DFT results

formula	space group	method	harmonic heat capacity per volume at 298 K by PBEsol [MJ/(m³·K)]
LuOF (lutetium oxyfluoride)	R3̄m	derived from VASP (r2SCAN) and from harmonic phonons (PBEsol)	2.76
Li₃UO₄	I4/mmm	derived from our DFT code (r2SCAN+U) and from harmonic phonons (PBEsol)	3.22
LiNi2P2	I4/mmm	derived from our DFT code (r2SCAN) and from harmonic phonons (PBEsol)	2.84
NaCaGdF₆	P3	derived from our DFT code (r2SCAN) and from harmonic phonons (PBEsol)	2.95
rutile magnesium fluoride	P4₂/mnm	derived from our DFT code (r2SCAN) and from harmonic phonons (PBEsol)	3.11
LiTcB₄	Immm	derived from VASP (r2SCAN) and from harmonic phonons (PBEsol)	3.11
LiNiO₂ (lithium nickel oxide)	I4₁/amd	derived from our DFT code (r2SCAN+U) and from harmonic phonons (PBEsol)	3.82
layered lithium cobalt oxide	R3̄m	derived from our DFT code (r2SCAN) and from harmonic phonons (PBEsol)	3.76
HF (hydrogen fluoride)	Cmc2₁	derived from our DFT code (r2SCAN) and from harmonic phonons (PBEsol)	2.42
BaSmFe₂O₅	P4/mmm	derived from VASP (r2SCAN) and from harmonic phonons (PBEsol)	2.73
Mn2NH	P4/mmm	derived from our DFT code (r2SCAN) and from harmonic phonons (PBEsol)	3.31
Li4UO5	I4/m	derived from our DFT code (r2SCAN) and from harmonic phonons (PBEsol)	3.31